Computed values

[DFT-r2SCAN] CoAl₂TeO₈ in Cmmm, no. 65: maximum atom-resolved spin moment = 0.655 μ_B
[DFT-PBEsol] Co2Pd3Pt5Cu6 in P1: density of states N(E) averaged over approximately E_F ± 0.4 eV = 0.903 states/eV per atom, spin polarization near the Fermi level = -29.55 %, maximum atom-resolved spin moment = 1.796 μ_B
[AM05] Zr₅Sb₃ in P6₃/mcm, no. 193, neutral antisite antimony on the zirconium sublattice (Sb_Zr) (8-fold site), 48-atom cell, Sb-rich (remark: doubtful: it includes the strain energy of another functional's geometry): formation energy = 0.96 eV
[PET-MAD-S 1.6 (machine-learned potential)] Y₂RuF₂ (101) in I4/mmm, no. 139, 13.5 Å film: surface formation energy = 1.11 J m⁻²